Simulation summary

CdPbSnSe3 (P3m1)
functional: HSE06
calculated bandgap energy: 0.56 eV

ZnAg<sub>2</sub>Ca<sub>2</sub>Sr (#12)
functional: r2SCAN+D3(BJ)
calculated bandgap energy: 0.00 eV

2H-SiC (P63mc), +2.4% shear strain between [11-20] and [1-100]
functional: AM05
calculated bandgap energy: 2.02 eV
lab value: unstrained SiC (2H, P63mc): band gap = 3.2 eV

Pb<sub>2</sub>TlKBr<sub>6</sub> (#146)
functional: B3PW91
calculated bandgap energy: 3.57 eV

Mg3Sn2Te5 (C2/m)
functional: PBEsol
remark: doubtful: the gap is so narrow that the bands may be crossed or inverted
calculated bandgap energy: 0.06 eV

HfTiS4 (C2/c)
functional: rVV10
calculated bandgap energy: 0.34 eV

wurtzite SiGe (P63mc)
functional: M08-HX
calculated bandgap energy: 2.83 eV
lab value: Si0.5Ge0.5 (alloy, amorphous): optical gap = 1.45 eV (film, hydrogenated a-Si,Ge:H, about 50 at.% Ge, glow discharge, Tauc plot)

Cs2AuAs (Cmcm), +1.5% biaxial strain in the (001) plane
functional: r²SCAN
calculated bandgap energy: 1.10 eV